crystal  symmetry  case  method  remark  result  experiment
BaSrNiVO6  F-43m  -  PET-OMat-S (machine-learned potential)  without LO-TO splitting  highest Γ-point phonon frequency 686 cm-1  -
calcium scandium manganese germanide CaScMn₂Ge₂  P-3m1, #164  -  MACE-MPA-0 (machine-learned potential)  -  compression modulus 54 GPa  -
titanium niobium carbide Ti₂Nb₂C₃  C2/m, #12  in the W₂Nb₂C₃ lattice  PBEsol  -  DOS near EF (about ±0.2 eV) 0.386 states/eV per atom  -
niobium oxide NbO  P4/nmm, #129  -  SevenNet-0 (machine-learned potential)  doubtful: the cell is unstable against strain in DFT  elastic tensor component C44 29.02 GPa; νH 0.400; polycrystalline longitudinal sound velocity 5.812 km/s; speed of sound (shear waves, polycrystal) 2.370 km/s; Debye temperature ΘD from the average sound velocity 355.2 K  NbO (ordered defect NaCl, Pm-3m): Debye temperature = 657 K (calorimetric, extrapolated to 0 K)